First-principles data

Task: estimate the r²SCAN+rVV10 result for the reaction Si-H + CH3OH → Si-OCH3 + H2 of one molecule with one Si-H bond in hydrogenated amorphous silicon, with 10% H (modelled as H12Si108) (at one 1.5 Å bond picked for a low transition state, with the attacked Si bonded to H at 1.50, Si at 2.32, Si at 2.36 and Si at 2.37 Å, and the leaving H to 1 Si, with the molecule beside it, before it reacts) (remark: a learned potential made the glass; other bonds change too).
Answer: separation between the Si under attack and the departing H 1.50 angstrom, distance between the attacked Si and the O of the molecule 3.83 angstrom, separation of the migrating hydrogen from the molecule-derived oxygen 0.98 angstrom and separation between the leaving and transferred hydrogen atoms 2.71 angstrom